Task: estimate the rev-vdW-DF2//r²SCAN+rVV10 result for the reaction MoF6 → MoF5* + F* on HfO2(-111) (monoclinic, hydroxylated, terminal OH 2.3/nm², bridging OH 2.3/nm²) (1.31 nm² surface unit cell) (remark: r2SCAN+rVV10 missed its lab check on barriers; a higher saddle may lie on the way; an unconfirmed saddle; includes a rearrangement of the surface; other bonds change too; the adsorbed and transition states count from slightly different forms of the surface; the adsorbed molecule has a nearly broken bond).
Answer: activation energy Ea referenced to the adsorbed state 0.76 eV

Task: estimate the transition-state theory on optB88-vdW//r²SCAN+rVV10 result for tetrakis(tert-butoxo)hafnium adsorbed on bare TiN(100) (1.78 nm² cell, gas at 10 Pa) (remark: not checked against measurements).
Answer: log10 of the equilibrium fractional coverage by the intact molecule at 250 °C, ignoring reactions 0.0